{"compound": "tetragonal VGaBe2N4(110) surface", "space_group": "I-42m", "method": "r2SCAN", "surface energy γ [J m-2]": 2.08}
{"compound": "monoclinic tungsten silicide(11-2) surface", "space_group": "C2/m", "method": "PBEsol", "surface energy γ [J m-2]": 2.34}
{"compound": "orthorhombic AlCu2CaSr(112) surface", "space_group": "Imm2", "method": "r2SCAN", "surface energy γ [J m-2]": 0.78}
{"compound": "tetragonal Ta2Th3N7(110) surface", "space_group": "I4/mmm", "method": "r2SCAN", "surface energy γ [J m-2]": 1.11}
{"compound": "tetragonal AlNiCu2(110) surface", "space_group": "P4mm", "system": "non-spin-polarized", "method": "r2SCAN", "surface energy γ [J m-2]": 1.67}
{"compound": "cubic Cu4HfLi(331) surface", "space_group": "F-43m", "method": "r2SCAN", "surface energy γ [J m-2]": 1.73}
{"compound": "MgHgTe2", "space_group": "I-42d", "system": "(102) surface", "method": "r2SCAN+rVV10", "surface energy γ [J m-2]": 0.36}
{"compound": "RbNi2P4", "space_group": "I4/mmm", "system": "(101) surface, no spin", "method": "PBEsol", "surface energy γ [J m-2]": 0.65}
{"compound": "triclinic SnRu4Ge2Si(102) surface", "space_group": "P1", "method": "r2SCAN", "surface energy γ [J m-2]": 1.73}
{"compound": "tetragonal Ca4Sr4Ba4H5F19(113) surface", "space_group": "P-42m", "method": "r2SCAN", "surface energy γ [J m-2]": 0.35}
{"compound": "rhombohedral TaLiN2(10-17) surface", "space_group": "R-3m", "method": "r2SCAN", "surface energy γ [J m-2]": 1.06}
{"compound": "tetragonal Ti3Sr4GeO12(001) surface", "space_group": "P4/mmm", "method": "r2SCAN", "surface energy γ [J m-2]": 1.24}
{"compound": "LuAg3Sc2S6", "space_group": "P31m", "system": "(2-1-11) surface", "method": "r2SCAN", "surface energy γ [J m-2]": 0.43}
{"compound": "rhombohedral GaCu2Ba(0001) surface", "space_group": "R-3m", "system": "different surface termination", "method": "PBEsol", "surface energy γ [J m-2]": 0.79}
{"compound": "monoclinic Hf3Ca8GeO16(101) surface", "space_group": "P21/m", "method": "r2SCAN", "surface energy γ [J m-2]": 1.24}
{"compound": "CaRh3Ga2", "space_group": "P6/mmm", "system": "(10-10) surface", "method": "r2SCAN", "surface energy γ [J m-2]": 1.57}
{"compound": "HfW7N12", "space_group": "P-31m", "system": "(10-12) surface", "method": "r2SCAN", "surface energy γ [J m-2]": 2.08}
{"compound": "monoclinic SnAgCaKO4(101) surface", "space_group": "P21/c", "method": "r2SCAN+rVV10", "surface energy γ [J m-2]": 0.80}
{"compound": "tetragonal PtFe2(103) surface", "space_group": "I4/mmm", "method": "r2SCAN", "surface energy γ [J m-2]": 1.87}
{"compound": "triclinic Lu3As5O12(10-1) surface", "space_group": "P1", "method": "r2SCAN", "surface energy γ [J m-2]": 0.67}
{"compound": "hexagonal Ti2BN(0001) surface", "space_group": "P63/mmc", "method": "r2SCAN", "surface energy γ [J m-2]": 2.57}
{"compound": "Cs4KVWO4F8", "space_group": "Pmm2", "system": "(111) surface", "method": "r2SCAN", "surface energy γ [J m-2]": 0.23}
{"compound": "orthorhombic barium orthothiosilicate(001) surface", "space_group": "Pnma", "method": "r2SCAN", "surface energy γ [J m-2]": 0.27}
{"compound": "monoclinic Nb4Sn3PbO12F4(110) surface", "space_group": "P2/c", "method": "r2SCAN+rVV10", "remark": "perhaps lowered by a distortion", "surface energy γ [J m-2]": 0.88}